crystal, space group, case, method, remark, surface energy [J/m²], experimental value
Ti2VGe6, C222, "(001) slab, 20.0 Å thick", WC, doubtful: it includes the strain energy of another functional's geometry, 1.68, -
WRh3, P6_3/mmc, "(10-11) slab, 6.4 Å thick", PET-OMAD-S (machine-learned potential), -, 2.92, -
Ti2TaCo3, Imma, "(001) slab, 11.8 Å thick", r²SCAN, -, 2.53, -
chalcopyrite ZnSiSb2, -, "(110) slab, 10.7 Å thick", optB88-vdW, doubtful: it includes the strain energy of another functional's geometry, 0.64, -
Pd2PtSn2, Cmc2_1, "(100) slab, 8.6 Å thick", GGA-PBEsol, -, 1.30, -
Cd3S2Te, P3m1, "(11-20) slab, 10.7 Å thick", LDA, doubtful: it includes the strain energy of another functional's geometry, 0.36, -
Zr4CoAg, P4/mcc, "(101) surface, 8.3 Å film", r²SCAN+rVV10, -, 1.90, -
Sc5In4Ga, P4/mmm, "(110) surface, 9.0 Å film", GGA-PBEsol, -, 1.14, -
ordered AlP0.5As0.5, R-3m, "(11-20) slab, 9.0 Å thick", PET-OMAD-S (machine-learned potential), -, 0.92, -
RbMgSb, P4/nmm, "(100) slab, 21.8 Å thick", r²SCAN, -, 0.45, -
NaAcPo2, R-3m, "(11-20) surface, 9.6 Å film", HSE03, doubtful: it includes the strain energy of another functional's geometry, 0.47, -
Ca6Mg5Al, Immm, "(100) slab, 8.2 Å thick", PET-MAD-S 1.6 (machine-learned potential), -, 0.64, -
Cd5OS4, I-4m2, "(100) slab, 6.1 Å thick", r²SCAN, "doubtful: the cells may differ in a second way, such as a distortion that only some of them made, so their differences needn't come from the stated change", 0.54, -
pyrite-type GeN2, -, "(110) slab, 5.0 Å thick", GGA-PBEsol, -, 2.38, -
mercury sulfide (HgS), Pmmn, "(100) slab, 6.3 Å thick", HSE, -, 0.20, -
LiSeAsS, Cm, "(010) slab, 10.6 Å thick", r²SCAN, -, 0.14, -
Ti5ZnSb2, I4/mcm, "(101) slab, 4.6 Å thick", r²SCAN, -, 1.51, -
MoMnAs, F-43m, "(110) slab, 5.9 Å thick", PBEsol+SOC, doubtful: it includes the strain energy of another functional's geometry, 2.56, -
ilmenite-type sodium manganese trichloride, -, "(0001) slab, 12.3 Å thick", GGA-PBEsol, -, 0.09, -
NbW2Ge2Si4, I4mm, "(110) slab, 9.2 Å thick", optB86b-vdW, doubtful: it includes the strain energy of another functional's geometry, 2.30, -
Ti2PdNi2, P4/mbm, "(100) slab, 10.1 Å thick", r²SCAN, -, 2.37, -
ZrNi2Cu, I4/mmm, "(100) slab, 3.8 Å thick", MACE-MPA-0 (machine-learned potential), -, 1.70, -
orthorhombic YFeO3, Pnma, "(001) surface, 5.1 Å film", PET-OMat-S (machine-learned potential), -, 1.24, -
Co4AgSe8, F-43m, "(001) surface, 5.0 Å film", PET-OMat-S (machine-learned potential), -, 0.21, -
Rh3Cu, I4/mmm, "(100) slab, 5.6 Å thick", optB88-vdW, doubtful: it includes the strain energy of another functional's geometry, 2.27, -
ScPt3Ga3, R-3, "(10-11) slab, 11.0 Å thick", HSE, doubtful: it includes the strain energy of another functional's geometry, 1.39, -
4H-silver, P6_3/mmc, "(10-11) slab, 4.2 Å thick", HSE, doubtful: it includes the strain energy of another functional's geometry, 0.81, Ag (Fm-3m): mean surface energy = 1.086 J/m²
BaCuGa2, Cmcm, "(110) slab, 7.8 Å thick", HSE, doubtful: it includes the strain energy of another functional's geometry, 0.88, -
Co3Ni, R-3m, "(11-20) slab, 6.1 Å thick", vdW-DF-C09, doubtful: it includes the strain energy of another functional's geometry, 3.29, -
W5RuIr4, P4/mmm, "(101) slab, 10.9 Å thick", PET-OMat-S (machine-learned potential), -, 3.01, -
Fe2Co3Pt5, P4/mmm, "(110) surface, 7.6 Å film", EAM (force field), -, 2.61, -
LaYZn2In2, P-3m1, "(11-20) surface, 7.0 Å film", r²SCAN+rVV10+SOC, doubtful: it includes the strain energy of another functional's geometry, 1.35, -